DFT results

DFT-LDA run on InAl4N5 (space group I-4), (100) surface, 3.5 Å film (remark: doubtful: it includes the strain energy of another functional's geometry) finished: surface formation energy = 3.44 J m-2
DFT (PBEsol) run on monoclinic ordered Ga₀.₅Al₀.₅P(1 0 0) slab (space group C2/m, monoclinic), 19.3 Å film finished: surface formation energy = 0.50 J m-2
DFT (r2SCAN) run on monoclinic MoCaBa₂O₆(0 1 0) slab (space group C2/m, monoclinic), 8.8 Å film finished: surface formation energy = 1.07 J m-2
DFT (PBEsol) run on trigonal Co₂Cu₂In₃Sb₃(112̄0) slab (space group P3m1, trigonal), 6.2 Å film finished: surface formation energy = 0.86 J m-2
hybrid DFT (HSE06) run on monoclinic SbP₅(0 0 1) slab (space group P2₁/m, monoclinic), 16.3 Å film (remark: doubtful: it includes the strain energy of another functional's geometry) finished: surface formation energy = 0.31 J m-2
PET-OMat-S (machine-learned potential) run on monoclinic BiMgS₂Br(1 0 0) slab (space group C2/m, monoclinic), 12.6 Å film finished: surface formation energy = 0.32 J m-2
BLYP+D3(BJ) run on B5P2AsSb2 (space group R3m), (11-20) surface, 6.9 Å film (remark: doubtful: it includes the strain energy of another functional's geometry) finished: surface formation energy = 1.57 J m-2
MACE-MPA-0 (machine-learned potential) run on rhombohedral ordered Mg₀.₂Cd₀.₈S(112̄0) slab (space group R3m, rhombohedral), 6.2 Å film finished: surface formation energy = 0.42 J m-2
DFT (PBEsol) run on Ti5Ru4Rh (space group P4/mmm), (101) surface, 12.0 Å film finished: surface formation energy = 3.04 J m-2
hybrid DFT (HSE06) run on monoclinic Y₃LaS₆(0 1 0) slab (space group P2₁/m, monoclinic), 6.0 Å film finished: surface formation energy = 0.86 J m-2
WC run on chalcopyrite ZnGeN₂(1 1 0) slab, 8.0 Å film (remark: doubtful: it includes the strain energy of another functional's geometry) finished: surface formation energy = 1.86 J m-2
hybrid DFT (HSE06) run on Al2CO (space group I-42d), (110) surface, 9.4 Å film finished: surface formation energy = 1.99 J m-2
HISS+SOC run on hexagonal InAu(101̄0) slab (space group P6₃/mmc, hexagonal), 7.4 Å film (remark: doubtful: it includes the strain energy of another functional's geometry) finished: surface formation energy = 0.68 J m-2
DFT-LDA run on tetragonal Bi₂U(1 0 0) slab (space group P4/nmm, tetragonal), 11.0 Å film (remark: not the ground state; doubtful: it includes the strain energy of another functional's geometry) finished: surface formation energy = 1.06 J m-2
DFT (r2SCAN) run on tetragonal GaGe₂Sb(1 1 0) slab (space group I4̄2d, tetragonal), 4.2 Å film finished: surface formation energy = 0.74 J m-2
DFT (r2SCAN) run on orthorhombic IrMgP(1 0 0) slab (space group Pnma, orthorhombic), 9.5 Å film finished: surface formation energy = 1.34 J m-2
MACE-MPA-0 (machine-learned potential) run on rhombohedral AlZnSrBa(112̄0) slab (space group R3m, rhombohedral), 8.9 Å film finished: surface formation energy = 0.49 J m-2
PET-MAD-S 1.6 (machine-learned potential) run on orthorhombic TiCuGe(0 1 0) slab (space group Pnma, orthorhombic), 5.7 Å film finished: surface formation energy = 2.02 J m-2
r2SCAN+D3(BJ)-ATM+SOC run on orthorhombic ordered Cd₀.₅Hg₀.₅S(1 0 0) slab (space group Pna2₁, orthorhombic), 14.3 Å film (remark: doubtful: it includes the strain energy of another functional's geometry) finished: surface formation energy = 0.40 J m-2
DFT (PBEsol) run on triclinic ordered PbSnS₁.₅Te₀.₅(1 0 0) slab (space group P1̄, triclinic), 13.8 Å film (remark: doubtful: the cells may differ in a second way, such as a distortion that only some of them made, so their differences needn't come from the stated change) finished: surface formation energy = 0.39 J m-2
DFT (r2SCAN) run on tetragonal TlAuS₂(1 0 0) slab (space group P4/mbm, tetragonal), 14.8 Å film finished: surface formation energy = 0.18 J m-2
hybrid DFT (HSE06) run on tetragonal ZnAgAsO₄(1 0 0) slab (space group I4̄, tetragonal), 7.5 Å film finished: surface formation energy = 0.64 J m-2
DFT (r2SCAN) run on monoclinic CoHf₂Si₂(0 1 0) slab (space group C2/m, monoclinic), 7.7 Å film finished: surface formation energy = 2.63 J m-2
r2SCAN+SOC run on LaPdGaAl (space group R3m), (11-20) surface, 6.4 Å film finished: surface formation energy = 1.27 J m-2